We ran DFT-LDA on a neutral C-on-Si antisite (4-fold site) in Si5C3 [I-42m] (32-atom cell) and found that its calculated maximum gap around the Fermi energy is 0.343 eV and its calculated occupied-unoccupied gap is 0.343 eV.

We ran HSE06 hybrid DFT on a neutral Br vacancy (site 2 of 3) in triclinic Br₆Li₂MnTl [P1̄] (30-atom supercell) and found that its calculated maximum gap around the Fermi energy is 2.705 eV, its calculated occupied-unoccupied gap is 0.000 eV, its total spin moment m_s of the cell is 13 μ_B and its highest spin magnetic moment among all atomic sites is 4.395 μ_B.